Simulation summary

When Zr3Nb2MnGe3 [Pmmn] is calculated with r2SCAN meta-GGA, the largest atomic moment is 3.39 μB, the magnetisation is 0.00 T, the size of the spin polarisation at Fermi level is 0.00 % and the lead of parallel spins over the best other order is -102 meV per magnetic atom.
When Fe3GaSb (iron gallium antimonide) [P-6m2, hexagonal] is calculated with r2SCAN meta-GGA, the largest atomic moment is 2.71 μB, the magnetisation is 1.11 T, the size of the spin polarisation at Fermi level is 39 % and the lead of parallel spins over the best other order is 45.8 meV per magnetic atom.
We ran r2SCAN meta-GGA on MnV2Te3 (manganese vanadium telluride) [P63/mcm, hexagonal] and found that its largest atomic moment is 4.38 μB, its magnetisation is 0.00 T and its lead of parallel spins over the best other order is -117 meV per magnetic atom.
We ran r2SCAN+rVV10 on CsRbNi18In16Sb4 [R3m] (remark: the magnetic order is undecided) and found that its largest atomic moment is 0.14 μB, its magnetisation is 0.01 T, its size of the spin polarisation at Fermi level is 6 % and its lead of parallel spins over the best other order is 1 meV per magnetic atom.
We ran r2SCAN meta-GGA on Ta2ReFeAl2 intermetallic [Cmcm, orthorhombic] (remark: the magnetic order is undecided) and found that its largest atomic moment is 2.25 μB, its magnetisation is 0.25 T, its size of the spin polarisation at Fermi level is 1 % and its lead of parallel spins over the best other order is 0.0 meV per magnetic atom.
When Tm6GaSb2 (thulium gallium antimonide) [P-62m, hexagonal] is calculated with r2SCAN meta-GGA (remark: 4f moments left out; the magnetic order is undecided), the largest atomic moment is 0.32 μB, the magnetisation is 0.22 T, the size of the spin polarisation at Fermi level is 46 % and the lead of parallel spins over the best other order is 3 meV per magnetic atom.
We ran DFT (PBEsol) on Pd2IrO6 (palladium iridium oxide) [P42/mnm, tetragonal] (remark: the magnetic order is undecided) and found that its largest atomic moment is 0.24 μB, its magnetisation is 0.00 T, its size of the spin polarisation at Fermi level is 0.00 % and its lead of parallel spins over the best other order is -2 meV per magnetic atom.
When Al6GeTcSi16O42(O2)3 [P1, triclinic] is calculated with r2SCAN+rVV10 (remark: the magnetic order is undecided), the largest atomic moment is 1.58 μB, the magnetisation is 0.04 T and the lead of parallel spins over the best other order is 0.0 meV per magnetic atom.
When NiCo2Ta3Te6 [P31m] is calculated with r2SCAN+rVV10 (remark: the magnetic order is undecided), the largest atomic moment is 0.18 μB, the magnetisation is 0.00 T, the size of the spin polarisation at Fermi level is 0.00 % and the lead of parallel spins over the best other order is -1 meV per magnetic atom.
When Cu2Ni4(TeO6)(TeO3)2 [P-1, triclinic] is calculated with r2SCAN+U, the largest atomic moment is 1.69 μB, the magnetisation is 0.00 T and the lead of parallel spins over the best other order is -7 meV per magnetic atom.
We ran r2SCAN meta-GGA on CsTi2W7Si18N36 [P-6m2, hexagonal] (remark: the magnetic order is undecided) and found that its largest atomic moment is 0.13 μB, its magnetisation is 0.01 T and its size of the spin polarisation at Fermi level is 26 %.
When Sr4NiFe3O12 [Im-3m] is calculated with r2SCAN meta-GGA, the largest atomic moment is 2.91 μB, the magnetisation is 0.63 T, the size of the spin polarisation at Fermi level is 98 % and the lead of parallel spins over the best other order is 89.8 meV per magnetic atom.